PBEsol ΔSCF on r2SCAN+rVV10 geometries run on hydroxylated monoclinic HfO2(001), with 7.6 bridging OH per nm², C atom (in C9H17N2Zr; bonded to 3 H, N and Zr) of the adsorbed product of the step O-H* + ZrCp(NMe2)3 → O-Zr(C5H5)(NMe2)2* + HNMe2, coverage 0.95 per nm² (remark: not checked against measurements; the product may have lower forms) finished: core-level C 1s binding-energy shift (relative to C bonded to 3 H and N in gaseous ZrCp(NMe2)3) = 0.13 eV
r2SCAN ΔSCF on r2SCAN+rVV10 geometries run on (101)-oriented α-cristobalite SiO2 with a single-silanol surface concentration of 4.9 × 10¹⁴ cm⁻², C atom (in C8H17FeN2; bonded to H, N and 2 C; one of 2 alike) of the adsorbed product of the step O-H* + Fe(iPr-amd)2 → O-Fe(iPr-amd)* + HiPr-amd (iPr-amd = N,N'-diisopropylacetamidinato), coverage 0.61 per nm² (remark: not checked against measurements; the product may have lower forms; less sure, as electrons probably drifted into a level that the hole pulls down) finished: core-level C 1s binding-energy shift (relative to C bonded to 4 H in gaseous CH4) = 0.05 eV, final-state (screening) part of the C 1s shift (relative to C bonded to 4 H in gaseous CH4) = -1.87 eV
HSE06 ΔSCF on r2SCAN+rVV10 geometries run on hydroxylated α-Al2O3(0001) surface with 15.3 bridging OH groups per nm², C atom (in a molecule with no bond to the surface; bonded to 3 H and C; one of 2 alike) of intact adsorbed tricarbonyl(2,3-dimethylbutadiene)ruthenium, coverage 0.73 per nm² (remark: not checked against measurements) finished: core-level C 1s binding-energy shift (relative to C bonded to 3 H and C in gaseous Ru(dmbd)(CO)3) = -1.64 eV
PBEsol ΔSCF on r2SCAN+rVV10 geometries run on adsorbate-free Ru (0001) facet, C atom (bonded to 2 H and 2 C; one of 2 alike) of intact adsorbed BuNH2, coverage 0.99 per nm² (remark: not checked against measurements) finished: core-level C 1s binding-energy shift (relative to C bonded to 2 H and 2 C in gaseous BuNH2, a mean over 2 such atoms, after adding the adsorbate-free surface's work function) = -0.66 eV
HSE06 ΔSCF on r2SCAN+rVV10 geometries run on bare β-Si3N4(0001), C atom (in C8H12Pt; bonded to H and 2 C, and to N of the surface) of reacted Pt(MeCp)Me3 (split into C9H15Pt (on N and Si) and H (on N)), coverage 0.67 per nm² (remark: not checked against measurements; the surface is metastable, as it has a lower form; other products may be lower) finished: core-level C 1s binding-energy shift (relative to C bonded to H, 2 C and Pt in gaseous Pt(MeCp)Me3, C-C 1.43 Å, C-Pt 2.33 Å) = 1.56 eV
r2SCAN ΔSCF on r2SCAN+rVV10 geometries run on adsorbate-free Cu (111) facet, C atom (in CO; bonded to O, and to 3 Cu of the surface) of the adsorbed product of the step Ni(CO)4 → Ni(CO)3* + CO*, coverage 1.14 per nm² (remark: not checked against measurements; the product may have lower forms) finished: core-level C 1s binding-energy shift (relative to C bonded to O and Ni in gaseous Ni(CO)4, after adding the adsorbate-free surface's work function) = -3.55 eV, initial-state part of the C 1s shift (relative to C bonded to O and Ni in gaseous Ni(CO)4, after adding the adsorbate-free surface's work function) = 0.16 eV, final-state (screening) part of the C 1s shift (relative to C bonded to O and Ni in gaseous Ni(CO)4, after adding the adsorbate-free surface's work function) = -3.71 eV
r2SCAN ΔSCF on r2SCAN+rVV10 geometries run on H-terminated Si(100)-(2×1) (one H per dimer atom), C atom (in C12H30HfN3; bonded to 2 H, N and C; one of 6 alike) of the adsorbed product of the step Si-H* + Hf(NEt2)4 → Si-Hf(NEt2)3* + HNEt2, coverage 0.85 per nm² (remark: not checked against measurements; the product may have lower forms) finished: core-level C 1s binding-energy shift (relative to C bonded to 2 H, N and C in gaseous Hf(NEt2)4, a mean over 8 such atoms) = 0.10 eV, initial-state part of the C 1s shift (relative to C bonded to 2 H, N and C in gaseous Hf(NEt2)4, a mean over 8 such atoms) = 0.97 eV, final-state (screening) part of the C 1s shift (relative to C bonded to 2 H, N and C in gaseous Hf(NEt2)4, a mean over 8 such atoms) = -0.87 eV
PBEsol ΔSCF on r2SCAN+rVV10 geometries run on bare Mo(110), C atom (in C8H13Pt; bonded to H and 2 C, and to 3 Mo of the surface; one of 2 alike) of the adsorbed product of the step Pt(MeCp)Me3 → Pt(MeCp)Me2* + Me*, coverage 0.89 per nm² (remark: not checked against measurements; the product may have lower forms) finished: core-level C 1s binding-energy shift (relative to C bonded to H, 2 C and Pt in gaseous Pt(MeCp)Me3, C-C 1.43 Å, C-Pt 2.33 Å, after adding the adsorbate-free surface's work function) = -0.87 eV
PBEsol ΔSCF on r2SCAN+rVV10 geometries run on hydroxylated monoclinic ZrO2(-111) surface (4.5 bridging OH/nm²), C atom (in C7H12NZr; bonded to 3 H and N; one of 2 alike) of the adsorbed product of the step O-Zr(C5H5)(NMe2)2* → O-ZrH(C5H5)(NMe2)* + MeN=CH2 (earlier: ZrCp(NMe2)3 binds at O-H and loses NMe2 as HNMe2), coverage 0.75 per nm² (remark: not checked against measurements; the product may have lower forms) finished: core-level C 1s binding-energy shift (relative to C bonded to 3 H and N in gaseous ZrCp(NMe2)3) = -0.78 eV